r2SCAN+rVV10, from the optical spectrum run on C2HfHg3Sc2 (P-3m1) finished: plasma energy of the free electrons = 4.37 eV
DFT-HSE06 run on Cl2In2SeTe (Cm) finished: calculated band gap = 2.3 eV